HSE06 predicts that F on O's site next to a vacancy of O in monoclinic HfO2 (P21/c) (charge 0, spin 1/2, on the O site with 4 Hf at a mean 2.20 Å and the O site with 3 Hf at a mean 2.08 Å, about C1 symmetry, nucleus: Hf with 6 O at 2.03 to 2.28 Å, 3.28 Å from the atom with the most spin) (remark: hardly checked against measurements for such a metal; the orbital term is left out, and may be large; the isotropic part lacks core polarization) has a principal ¹⁷⁷Hf hyperfine value (smallest in size) of 0.89 MHz, a principal ¹⁷⁷Hf hyperfine value (middle in size) of -4.58 MHz and a principal ¹⁷⁷Hf hyperfine value (largest in size) of -10.2 MHz.